wurtzite AlN [P63mc, no. 186], Au dopant on an Al site, charge state +1, 3 unpaired electrons by DFT-r2SCAN -> off-centre shift of gold relative to the lattice site 0.01 Å